Computed values

reaction Ru(MeCp)2(g) + CH3CH(CH3)OH(g) → Ru(s) + CH3C(CH3)O(g) + 4 CH3CCH(g)
functional: rev-vdW-DF2
remark: this method missed its lab check, putting depositions too far uphill
electronic reaction energy: 7.20 eV
reaction free energy with each gas at 1 bar (200 °C): 3.93 eV
reaction free energy with each gas at 1 bar (300 °C): 3.33 eV
reaction free energy with each gas at 1 bar (400 °C): 2.72 eV

germanium–arsenic neutral-atom pair in isolation, lowest-lying state found, rV(r)/(Z_1Z_2) in atomic units
functional: scalar-relativistic r2SCAN
remark: not checked against measurements
screening function (0.25 Å apart): 0.176
screening function (0.3 Å apart): 0.138
screening function (0.35 Å apart): 0.107
screening function (0.4 Å apart): 0.0842
screening function (0.45 Å apart): 0.0680
screening function (0.5 Å apart): 0.0550

gas-phase ion-pair formation e⁻ + BF3(NHMe2) → BF2(NHMe2)⁺ + F⁻ + e⁻
functional: CCSD(T)//ωB97X-D3(BJ)
remark: not checked against measurements
thermochemical threshold energy at 0 K: 8.98 eV

amorphous In-Ga oxide (In:Ga = 3:1), In atom (bonded to 4 O; to 5 O without the defect; 3.57 Å from the defect) at an O vacancy holding one H (charge -1; as H on metal; the missing O was bonded to 3 In and 1 Ga; nearest metals In at 2.0 Å, Ga at 2.1 Å, In at 2.5 Å, In at 3.3 Å and In at 3.6 Å)
functional: HSE06 on r2SCAN geometries
remark: such values missed their lab check, which had only other elements; a learned potential made the glass; it may ionize in a larger cell; metals trap two of the electrons, and in HSE06 such forms are almost never as stable as charge +1; includes a lasting rearrangement of the glass
quadrupole coupling C_Q of ¹¹⁵In: -298 MHz

Ti-doped wurtzite Al0.75Sc0.25N with Ti on 12.5% of cation sites and charge-compensating vacancies on 4.17% of cation sites, zero external stress, single Al28Sc12Ti6N48 SQS cell, concerted ferroelectric switching via layered hexagonal geometry
functional: r2SCAN+rVV10
volume per cation site (at the transition state): 21.97 Å³
c/a ratio (at the transition state): 1.317
calculated band gap (at the transition state): 1.92 eV

S substituting for one Ni atom at a depth of 0.7 Å in Si-terminated NiSi2(111), sulfur relaxes away from the ideal site
functional: BEEF-vdW on rescaled rev-vdW-DF2 geometries
remark: the same calculation in rev-vdW-DF2 missed its lab check on pure metals
substitution energy (S taken from gaseous H2S minus H2, Ni returned to ferromagnetic solid Ni): 0.84 eV
segregation energy (from the like site 3.8 Å deep, negative if this site is favored): -3.05 eV

r-TiO2 (rutile phase), film orientation: (111), biaxial strain: 0%, space group: P42/mnm, axes: ideal rutile cell with a ≤ b
functional: LDA
remark: the same calculation in PBEsol on the r2SCAN+rVV10 structure missed its lab check
optical permittivity along a: 7.44
optical permittivity along b: 7.44
optical permittivity along c: 8.87

β-Si3N4(0001) with surface densities of 6.0 nm⁻² for NH2 and 6.0 nm⁻² for NH, band of the symmetric N-H stretch of weakly hydrogen-bonded NH2 bonded to Si (one mode per cell) at the reacting site before the step N-H* + SiH2I2 → N-SiH2I* + HI, lateral cell size 1.5 nm²
functional: r2SCAN+rVV10
remark: such values missed their lab check in r2SCAN+rVV10; rough for a hydrogen-bonded group
anharmonic wavenumber (Morse estimate): 3340 cm-1

the reactant complex of the gas-phase oxidative addition Ir(MeCp) + NH3 → IrH(MeCp)(NH2), triplet
functional: r2SCAN-D4//ωB97X-D3(BJ)
remark: not checked against measurements; strong spin-orbit coupling is left out
enthalpy at 298 K relative to the separated reactants: -155.8 kJ/mol

niobium–hafnium neutral-atom pair in isolation, Hf → Nb (at rest), vs. E_lab, classical scattering on the repulsive part of V(r), lowest state found
functional: scalar-relativistic r2SCAN
remark: not checked against measurements
nuclear stopping cross section (at 292 eV): 623 eV Å²
nuclear stopping cross section (at 876 eV): 1250 eV Å²
nuclear stopping cross section (at 2921 eV): 2440 eV Å²
nuclear stopping cross section (at 8764 eV): 4100 eV Å²

the gas-phase dissociative ionization e⁻ + Ni(CO)2(PH3) → Ni(CO)(PH3)⁺ + CO + 2 e⁻
functional: PBE0-D3(BJ)//ωB97X-D3(BJ)
remark: not checked against measurements; the double hybrid and the other functionals disagree
thermochemical threshold energy at 0 K: 8.16 eV

acetic acid attack in water that cleaves the Si–O bond of a Si(OSiH3)2(OH)-OSiH3 cluster used to model SiO2, 3 additional explicit water molecules, 1 M etchant, associative mechanism
functional: ωB97M-V/SMD//B3LYP-D4
remark: this method missed its lab check
electronic energy of the product complex relative to the separated reactants: -7.8 kJ/mol